{"compound": "SiHCl₃* → SiCl₃* + H* elementary reaction on Si-terminated IrSi ((011) facet, axes b < a < c) with an Ir precoverage of 19.1 per nm²", "system": "periodic surface cell of 1.57 square nanometres", "method": "rev-vdW-DF2", "remark": "this method missed its lab check on clean surfaces' barriers; further bonds break past the saddle", "energy of the transition state relative to the gas-phase reactant [eV]": -0.40}
{"compound": "P-3m1 hexagonal La₂O₃ (0001) film, free-standing, 4 cation layers", "system": "2×2 slab with H₂O adsorbed on both sides, 1 per 53 Å² on each, indexed to a 3.9 × 3.9 × 6.1 Å cell", "method": "HSE06 on r2SCAN+rVV10 geometries", "remark": "not checked against measurements; it may have no barrier to the lower form; sensitive to the arrangement of H; only metastable", "magnitude of the difference between its faces' vacuum levels [eV]": 0.00, "change in ionisation energy from the bare film (from the bulk band edge, mean of both faces) [eV]": -0.60}
{"compound": "HCl on Mo₃Si(110) with Si termination and an O precoverage of 11.8 per nm²", "system": "periodic surface cell of 1.35 square nanometres", "method": "rev-vdW-DF2", "remark": "the surface itself rearranges; an adsorbed state may be short-lived; the layer has a lower arrangement that the search missed", "Cl-H bond length within the adsorbate [Å]": 1.35}
{"compound": "SiC", "space_group": "F4̄3m, No. 216", "system": "substitutional Ge on the Si site at the Si-core 90° Shockley partial, Burgers vector 1/6⟨112⟩, line along ⟨110⟩, glide plane (111), core structure: glide set, with the double-period reconstruction, one defect per 12.3 Å of line", "method": "HSE06 on r2SCAN geometries", "remark": "the same calculation in r2SCAN missed its lab check in Si", "binding energy to the dislocation (positive if they attract, Fermi level 0.64 eV above the valence band) [eV]": 0.30, "binding energy to the dislocation (positive if they attract, Fermi level 2.23 eV above the valence band) [eV]": 0.28}
{"compound": "InGaZnO₄:Sb (R3m) at a doping concentration of 4.9×10²⁰ cm⁻³ (4% of Zn replaced)", "system": "crystal with separate Ga and Zn layers, neutral dopants in a periodic supercell, undoped r2SCAN lattice parameters, C_s site symmetry, without SOC", "method": "r2SCAN", "remark": "not checked against measurements", "band velocity relative to the undoped band's (corrected for the array's band folding, at the Fermi surface)": 0.89, "spectral weight kept by the unfolded band (at the Fermi surface) [%]": 89, "share of the band on Sb (at the Fermi surface) [%]": 2.2, "share of the band on the replaced atom before doping (at the Fermi surface) [%]": 0.3}
{"compound": "AlN", "system": "O_N–Mg_Al center, charge +1, spin 1/2, about Cs symmetry, nucleus: O with 3 Al at 1.89 to 1.93 Å and 1 Mg at 2.02 Å, part of the defect, 3.36 Å from the atom with the most spin", "method": "r2SCAN on HSE06 geometries", "quadrupole coupling eQVzz/h of ¹⁷O [MHz]": 1.82, "net spin on the atom (in its Voronoi cell) [electrons]": 0.001}
{"compound": "amorphous silicon oxycarbide with 9% C and no H (modelled as Si42C10O64)", "system": "reaction Si-O + HBr → Si-Br + H-O of one molecule with one Si-O bond, at one 1.67 Å bond picked as typical, with the attacked Si bonded to 3 O and 1 C, and the leaving O to 2 Si at an angle of 131° to the bond, at the transition state", "method": "r2SCAN+rVV10", "remark": "the glass is a bond-switching model", "Bader charge of the attacked Si [e]": 2.94, "Bader charge of the leaving O [e]": -1.53, "Bader charge of the molecule's Br [e]": -0.59, "Bader charge of the transferred H [e]": 0.65}
{"compound": "the gas-phase oxidative addition Pt(CH3)2(CO)2 + GeH4 → PtH(GeH3)(CH3)2(CO)2", "method": "ωB97X-D3(BJ)", "activation entropy at 298 K and 1 bar (from separated reactants, singlet path) [J/(mol K)]": -152.5, "zero-point contribution to the activation enthalpy (from separated reactants, singlet path) [kJ/mol]": 4.0}
{"compound": "Pd segregant at the Al-terminated Rh(111)/α-Al₂O₃(0001) coincidence interface", "system": "one solute atom per 0.75 nm², with Al₂O₃ strained -2.2% and -2.2% to fit a 3:1 surface-cell match at 30° rotation", "method": "r2SCAN", "remark": "not checked against measurements; an idealized interface, with no sites tried inside the Al2O3; the cell's two interfaces act on each other across the thin layer; the host has moments that may be an artifact", "segregation energy from a substitutional site in bulk Rh (negative if bound) (most stable site) [eV]": -0.19}
{"compound": "beta-Ga2O3", "space_group": "C2/m", "system": "S on O's site next to a vacancy of O, charge +1, spin 1/2, on the O site with 3 Ga at a mean 1.91 Å and the O site with 3 Ga at a mean 1.91 Å, about C1 symmetry, nucleus: O with 4 Ga at 1.92 to 2.08 Å, 4.23 Å from the atom with the most spin", "method": "r2SCAN on HSE06 geometries", "remark": "this charge is never the stable one", "quadrupole coupling eQVzz/h of ¹⁷O [MHz]": -2.65, "net spin on the atom (in its Voronoi cell) [electrons]": 0.025}
{"compound": "HfC", "space_group": "Fm-3m", "system": "dissolved Os, rich limits set by the pure elements or spontaneous vacancies, ignoring other compounds", "method": "PBEsol on r2SCAN geometries", "remark": "the same calculation in r2SCAN missed its lab check; this route is in doubt", "equilibrium activation energy of diffusion by Hf vacancies, from its most stable site (Hf-rich) [eV]": 12.38, "equilibrium activation energy of diffusion by Hf vacancies, from its most stable site (C-rich) [eV]": 11.17}
{"compound": "hydroxylated monoclinic HfO2(-111), with 2.3 terminal OH and 2.3 bridging OH per nm²", "system": "reaction O-H* + VCl4 → O-VCl3* + HCl (first ligand exchange), 1.31 nm² cell", "method": "r2SCAN+rVV10", "remark": "not checked against measurements", "reaction energy (from the separated reactants to the separated products, at the best site found) [eV]": -2.05}
{"compound": "initially bare amorphous Al₂O₃ surface at an adsorbed HCl coverage of 14.4 nm⁻²", "system": "in-plane supercell area: 1.11 nm2", "method": "HSE06//r2SCAN+rVV10", "remark": "a rebuilt layer, which a real surface needn't reach; one patch of a glass that a learned potential made", "highest occupied level of the slab's upper half (relative to vacuum) [eV]": -8.80, "lowest unoccupied level of the slab's upper half (relative to vacuum) [eV]": -2.88}
{"compound": "amorphous In-Ga-Zn oxide (In:Ga:Zn = 1:2:1)", "system": "In atom (bonded to 6 O; 3.61 Å from the defect) at interstitial H (charge -1; as a hydroxyl; nearest metals Ga at 2.2 Å, Zn at 2.4 Å, Zn at 2.5 Å, Ga at 2.5 Å and Zn at 2.6 Å)", "method": "r2SCAN", "remark": "not checked against measurements; a learned potential made the glass; metals trap two of the electrons, and in HSE06 such forms are almost never as stable as charge +1; includes a lasting rearrangement of the glass; without the cell's charged background, about 0.2 eV higher per unit of positive charge; with the core hole its sign may differ", "initial-state In 1s binding-energy shift (relative to its element's mean in the defect-free film) [eV]": 0.06, "initial-state In 1s binding-energy shift (relative to the same atom without the defect) [eV]": 0.22}
{"compound": "fluorinated In₂O₃(111) surface of the bixbyite phase at a F coverage of 3.4 nm⁻²", "system": "reaction In* + 3 F* + CH3COOH(g) → In vacancy + InF2(CH3COO)(g) + HF(g) at a top In atom (originally bonded to 3 O and 3 F), in-plane supercell area: 1.78 nm2", "method": "r2SCAN+rVV10", "remark": "this method missed its lab check on which materials etch", "overall reaction energy per atom removed [eV]": 5.94}
{"compound": "InGaZnO₄ quenched into the amorphous state at 270 K ps⁻¹", "system": "Zn atom (bonded to 4 O; 2.93 Å from the defect) at an O vacancy with one H 4.6 Å away (charge +1; as H on metal; the missing O was bonded to 1 In and 3 Zn; the metals nearest to the vacant site are Zn at 1.9 Å, Zn at 2.3 Å, In at 2.6 Å, Zn at 2.9 Å and Ga at 3.2 Å)", "method": "r2SCAN", "remark": "not checked against measurements; a learned potential made the glass; includes a lasting rearrangement of the glass; without the cell's charged background, about 0.2 eV higher per unit of positive charge; with the core hole its sign may differ", "initial-state Zn 1s binding-energy shift (relative to its element's mean in the defect-free film) [eV]": 0.34, "initial-state Zn 1s binding-energy shift (relative to the same atom without the defect) [eV]": 0.00}
{"compound": "HF-mediated Si–O bond scission in the SiO₂ model cluster Si(OH)₃-OSi(OH)₂F in water", "system": "3 added explicit waters, c(etchant) = 1 mol/L, along the associative path", "method": "LC-ωPBE-D3(BJ)/SMD//B3LYP-D4", "remark": "this method missed its lab check", "Gibbs energy barrier at 25 °C (largest rise from the reactants or any minimum reached first) [kJ/mol]": 49.5, "log10 of the Eyring rate per bond in s⁻¹ (25 °C, 1 mol/L of etchant)": 4.1}
{"compound": "an O vacancy near the interface of amorphous ZrO2 on amorphous Al2O3", "system": "5.2 Å into the amorphous Al2O3 from interface 1, total charge 0, reaction: the O vacancy + H2 → 2 H on its cations", "method": "RPBE", "remark": "one path at one site in one model; not checked against measurements", "energy of the initial state relative to the neutral site alone and H2 in the gas [eV]": 1.11, "energy of the transition state relative to the neutral site alone and H2 in the gas [eV]": 1.72, "energy of the final state relative to the neutral site alone and H2 in the gas [eV]": -0.03}
{"compound": "rutile SnO₂, clean (110) surface", "system": "ordered monolayer of the phosphonic acid C6H2F5O3P (R-PO(OH)2 → RPO3H* + H*, R = pentafluorophenyl, H* on a surface anion), areal density 1.86 nm⁻², 2-molecule supercell", "method": "BEEF-vdW on rev-vdW-DF2 geometries", "remark": "not checked against measurements; sensitive to the slab's thickness; protons moved, so the layer isn't quite the equation's product", "reaction energy per molecule (from the uncoated surface and the gas, negative if favourable) [eV]": -3.46}
{"compound": "orthorhombic antipolar HfO₂ (space group No. 61, Pbca) containing yttrium on 12.5% of its cation sites and charge-balancing oxygen vacancies on 3.12% of its O sites", "system": "in-plane lattice fixed to the polar phase's (111) plane at -2% biaxial strain, most stable orientation of this phase, one Hf₂₈Y₄O₆₂ special quasirandom structure", "method": "r2SCAN+rVV10", "mean Bader charge of Y [e]": 2.25, "mean Bader charge of Hf [e]": 2.72, "mean Bader charge of O [e]": -1.37}
{"compound": "adsorbed cyclo-C(CH₂CH₃)CH₂CH₂CH₂CH on the (100) surface of iridium", "method": "rev-vdW-DF2", "remark": "this method missed its lab check on binding energies", "harmonic free energy of adsorption at 10 Pa (200 °C) [eV]": -0.50, "harmonic free energy of adsorption at 10 Pa (300 °C) [eV]": -0.21, "harmonic free energy of adsorption at 10 Pa (400 °C) [eV]": 0.08}
{"compound": "V2AlC", "space_group": "P63/mmc", "system": "Li migration by the vacancy mechanism, on Al's site, paired with a vacancy of Al", "method": "RPBE on r2SCAN geometries", "remark": "the same calculation in r2SCAN missed its lab check", "activation energy of diffusion at a fixed vacancy concentration [eV]": 0.89}
{"compound": "α-quartz GeO₂", "space_group": "P3₁21, No. 152", "system": "Y_Ge center, net charge -1 e", "method": "r2SCAN", "Bader charge of O (mean over 4 atoms 2.1 Å from the defect's centre) [e]": -1.30, "Bader charge of O (mean over 2 atoms 3.3 Å from the defect's centre) [e]": -1.27, "Bader charge of Ge (one atom 3.3 Å from the defect's centre) [e]": 2.47, "Bader charge of Ge (mean over 3 atoms 3.4 Å from the defect's centre) [e]": 2.48, "Bader charge of O (one atom 3.4 Å from the defect's centre) [e]": -1.27, "Bader charge of O (one atom 3.5 Å from the defect's centre) [e]": -1.27}
{"compound": "a-InGaZnO (In:Ga:Zn = 1:3:2)", "system": "O atom (bonded to 1 Ga and 3 Zn; to 1 In, 1 Ga and 2 Zn without the defect; 3.68 Å from the defect) at interstitial H (charge -1; as a hydroxyl; nearest metals Zn at 2.7 Å, Ga at 2.7 Å, Ga at 2.9 Å, In at 2.9 Å and Ga at 3.2 Å)", "method": "r2SCAN", "remark": "not checked against measurements; a learned potential made the glass; metals trap two of the electrons, and in HSE06 such forms are almost never as stable as charge +1; without the cell's charged background, about 0.2 eV higher per unit of positive charge; with the core hole its sign may differ", "initial-state O 1s binding-energy shift (relative to its element's mean in the defect-free film) [eV]": -0.03, "initial-state O 1s binding-energy shift (relative to the same atom without the defect) [eV]": 0.18}